Simulation summary

Crystal	Symmetry	System	Method	Remark	Substitution energy E$_{sub}$ [eV]
MnHf$_{2}$B$_{2}$	P4/mbm	copper at the manganese position, 1 in 6	r2SCAN	-	0.21
ScCuGa2	P4/mmm	Lu substituting for Sc, 1 in 8	PET-MAD-S 1.6 (machine-learned potential)	-	0.10
VMoO$_{5}$ (vanadyl molybdate)	P4/n	potassium at the molybdenum position, 1 in 4	r2SCAN-L	doubtful: it includes the strain energy of another functional's geometry	4.06
alpha-germanium nitride	-	rhodium at the germanium position (site 2 of 2), 1 in 12	PBEsol	-	4.24
V$_{2}$WNb$_{3}$C$_{6}$	Pm	zirconium at the niobium position (site 3 of 3), 1 in 6	r2SCAN	-	-0.74
β-AuTi$_{3}$	-	lead at the titanium position, 1 in 24	r2SCAN+SOC	-	1.36
Sc$_{6}$Ge$_{2}$PS$_{3}$	P-1	chlorine at the sulfur position (site 2 of 2), 1 in 9	PBEsol	-	1.02
AgNiCo$_{2}$	I4/mmm	gold at the cobalt position, 1 in 18	PET-OMat-S (machine-learned potential)	-	-0.18
PdPt$_{2}$Fe$_{6}$Mn$_{3}$	Pmm2	aluminum at the platinum position (next to 6 Fe, 6 Mn, 1 Pd and 1 Pt), 1 in 4	PBEsol	-	-0.26
NbScMg$_{2}$O$_{6}$	R3	phosphorus at the oxygen position (site 1 of 2), 1 in 24	MS0	doubtful: it includes the strain energy of another functional's geometry	8.07
Rh$_{2}$CuO$_{4}$	Fd-3m	selenium at the oxygen position, 1 in 16	r2SCAN	-	2.01
PtCoGe$_{2}$	P2$_{1}$/m	gold at the cobalt position, 1 in 8	r2SCAN+rVV10	-	1.09